DFT results

With r²SCAN+SOC, we obtain for substitutional Ga on the B site (GaB) in W2B in #140 (1 out of 8) a D(E) averaged from about 0.4 eV below to about 0.4 eV above EF of 0.501 states/eV per atom.
Calculations on AuPt3As8 in #148 with PBEsol yield a D(E) averaged from about 0.4 eV below to about 0.4 eV above EF of 0.304 states/eV per atom.
With HSE06, we obtain for a neutral Ni-on-P antisite (NiP) in NiBa2P in #160 (28 atoms/cell) a D(E) averaged from about 0.4 eV below to about 0.4 eV above EF of 0.446 states/eV per atom.
With PBEsol, we obtain for substitutional Mg on the Mn site (MgMn) in AlMn in #221 (1 out of 16) a D(E) averaged from about 0.4 eV below to about 0.4 eV above EF of 0.902 states/eV per atom, a spin polarization near EF of -69.33 % and a maximum spin magnetic moment on a single atom of 2.494 Bohr magnetons.
Calculations on substitutional Mo on the Ni site (MoNi) in L12 FeNi3 (1 out of 24) with PBEsol (remark: doubtful) yield a D(E) averaged from about 0.4 eV below to about 0.4 eV above EF of 0.927 states/eV per atom, a spin polarization near EF of -52.21 %, a total magnetization of the cell of 34.91 Bohr magnetons and a maximum spin magnetic moment on a single atom of 2.853 Bohr magnetons.
Calculations on substitutional Sn on the Ti site (SnTi) (3-fold site) in Ti8C5 in #166 (1 out of 16) with r²SCAN+SOC yield a D(E) averaged from about 0.4 eV below to about 0.4 eV above EF of 0.448 states/eV per atom.
Calculations on a neutral vacant Ti site (VTi) (site 2 of 4) in AlCuTi2 in #156 (32 atoms/cell) with r2SCAN yield a D(E) averaged from about 0.4 eV below to about 0.4 eV above EF of 0.922 states/eV per atom.
Calculations on GaLa3O in #166 with MS0 yield a D(E) averaged from about 0.4 eV below to about 0.4 eV above EF of 0.653 states/eV per atom.
With optB88-vdW, we obtain for substitutional W on the Pt site (WPt) (11-fold site) in Pt2Ge in #157 (1 out of 18) a D(E) averaged from about 0.4 eV below to about 0.4 eV above EF of 0.344 states/eV per atom.
Calculations on Pd2Ir3CoY8 in #6 with vdW-DF-C09 yield a D(E) averaged from about 0.4 eV below to about 0.4 eV above EF of 0.567 states/eV per atom.
With HSEsol, we obtain for a neutral vacant Sn site (VSn) (site 3 of 6) in ordered Sn0.6Ge0.3Si0.1 in #8 (30 atoms/cell) a D(E) averaged from about 0.4 eV below to about 0.4 eV above EF of 0.217 states/eV per atom.
With r²SCAN+SOC, we obtain for a neutral vacant Nb site (VNb) (site 1 of 5) in Nb7TaAsP7 in #3 (32 atoms/cell) a D(E) averaged from about 0.4 eV below to about 0.4 eV above EF of 0.385 states/eV per atom.
Calculations on V6MgP4 in #187 with r²SCAN+SOC yield a D(E) averaged from about 0.4 eV below to about 0.4 eV above EF of 0.792 states/eV per atom.
With r2SCAN, we obtain for substitutional Hf on the Ti site (HfTi) in ε-Ti2N in #136 (25% Hf-doped) a D(E) averaged from about 0.4 eV below to about 0.4 eV above EF of 0.461 states/eV per atom.
With r2SCAN, we obtain for substitutional Ti on the Sc site (TiSc) in Sn3CoIr2Sc3 in #189 (1 out of 9) a D(E) averaged from about 0.4 eV below to about 0.4 eV above EF of 0.327 states/eV per atom, a spin polarization near EF of -11.88 %, a total magnetization of the cell of 1.787 Bohr magnetons and a maximum spin magnetic moment on a single atom of 0.826 Bohr magnetons.
With r²SCAN+SOC, we obtain for Ca2IrO4 in Cmmm a D(E) averaged from about 0.4 eV below to about 0.4 eV above EF of 0.380 states/eV per atom.
Calculations on MgMnPd14 in P4/mmm with r2SCAN yield a D(E) averaged from about 0.4 eV below to about 0.4 eV above EF of 1.041 states/eV per atom, a spin polarization near EF of -14.36 % and a maximum spin magnetic moment on a single atom of 4.279 Bohr magnetons.
Calculations on substitutional Sb on the Te site (SbTe) (site 1 of 4) in NbTaZr2Te8 in #164 (1 out of 24) with HSE06+D3(BJ) yield a D(E) averaged from about 0.4 eV below to about 0.4 eV above EF of 0.390 states/eV per atom.
With OFR2, we obtain for a neutral vacant Al site (VAl) in AlZn2SrSi in #107 (25 atoms/cell) a D(E) averaged from about 0.4 eV below to about 0.4 eV above EF of 0.326 states/eV per atom.
With PBEsol, we obtain for Ga2Zr8BC in #89 a D(E) averaged from about 0.4 eV below to about 0.4 eV above EF of 0.980 states/eV per atom and a ΔH_mix relative to Zr4GaB (P4/mcc) and Zr4GaC (P4/mcc) of 2.147 meV atom⁻¹.
With PBEsol, we obtain for SnAl2Sr3O9 in #164 a D(E) averaged from about 0.4 eV below to about 0.4 eV above EF of 0.582 states/eV per atom.
Calculations on a neutral S-on-Se antisite (SSe) in ordered ScSe0.25S0.75 in #65 (32 atoms/cell) with HISS yield a D(E) averaged from about 0.4 eV below to about 0.4 eV above EF of 0.385 states/eV per atom.
Calculations on substitutional Hf on the Ta site (HfTa) (next to 4 Ir and 4 Mo) in IrMo3Ta4 in #47 (12.5% Hf-doped) with r2SCAN (remark: doubtful: the average over energy may be far from the value at the Fermi level itself, and can even change the other way) yield a D(E) averaged from about 0.4 eV below to about 0.4 eV above EF of 0.548 states/eV per atom.
With HSE06, we obtain for Sc3Ni7B2 in C2/m a D(E) averaged from about 0.4 eV below to about 0.4 eV above EF of 0.398 states/eV per atom.